{"compound": "Ta3W3Al2C4", "space_group": "P-3m1", "method": "PBE", "V/N [A^3/atom]": 13}